formula  space group  system  method  remark  result  experiment
Nb5Mo4Fe(101) surface  P4/mmm  9.3 Å thick film  GGA-PBEsol  doubtful  density of states within about 0.2 eV of the Fermi energy 0.960 states/eV per atom; maximum site-projected spin moment 0.516 μB  -
cubic boron monophosphide  -  cadmium-on-boron substitution (CdB), 1/27 substitution  GGA-PBEsol  -  calculated maximum gap around the Fermi energy 0.538 eV; calculated E_gap (HOMO-LUMO) 0.000 eV  undoped BP (adamantine, F-43m): band gap 2.0 eV (300 K)
Zn4Se3Te  Amm2  bismuth-on-tellurium substitution (BiTe), 1/4 substitution  r²SCAN  -  lattice parameter along the a axis 4.045 Å; b-axis lattice constant 8.215 Å; c-axis length 11.68 Å; average distance from the impurity site to the 4 nearest atoms 2.628 Å; change in cell volume per atom 0.413 %  -
KNaLi2S2  P4mm  neutral lithium-site vacancy (VLi), periodic cell with 24 atoms  r2SCAN+D4  -  calculated maximum gap around the Fermi energy 3.298 eV; calculated E_gap (HOMO-LUMO) 0.000 eV  -